| compound | system | functional | remark | ΔE(free molecule + empty glass → pre-reaction complex) [eV] |
|---|---|---|---|---|
| porous OSG (SiCOH) with CH3/Si = 2/3 (Si₂₇C₁₈O₄₅H₅₄ cell) | reaction Si-CH3 + HF → Si-F + CH4 of one molecule with one Si-CH3 bond, at a typical Si–C linkage of 1.84 Å, target Si bonded to 3 O and 1 C, leaving C to 3 H and 1 Si, with Si–C–X angles of 111°, 111° and 111° | r2SCAN+rVV10 | not checked against measurements; the glass is a bond-switching model | -0.34 |
| a-SiCN:H (39 at.% H, Si₃₆N₂₂C₂₈H₅₄) | reaction Si-N + HCl → Si-Cl + H-N of one molecule with one Si-N bond, attack at Si bearing 3 N and 1 C, one 1.77 Å bond chosen as representative, leaving N attached to 3 Si with its other bonds 118° and 122° from it | r2SCAN on r2SCAN+rVV10 geometries | not checked against measurements; the glass is a bond-switching model; the molecule is no longer intact at the start | -0.25 |